The initial uptake of tetrakis(dimethylamido)hafnium after the inhibitor iodoethane (100 Pa; a full layer wherever it stays) on clean (0001) surface of ruthenium in comparison with amorphous HfO$_2$ bearing 6.7 OH per square nanometer (precursor at 10 Pa) was studied in transition-state theory on optB88-vdW//r2SCAN+rVV10 (no better than guessing on published processes) (remark: r2SCAN+rVV10 missed its lab check on sticking probabilities; first steps on ideal surfaces, not a film's selectivity; one patch of a glass that a learned potential made; this approach missed its lab check on selectivity; uptake on HfO2 may be too high; uptake on Ru(0001) may be too high), where its decadic logarithm of the uptake rate ratio r(Ru(0001))/r(HfO$_2$) at 150 °C equals -6.7 and its decadic logarithm of the uptake rate ratio r(Ru(0001))/r(HfO$_2$) at 250 °C equals -7.4.